DFT results

According to MACE-MPA-0 (machine-learned potential), Sn2HfGeN4 in Cm has a ΔE_f of -0.32 eV/atom.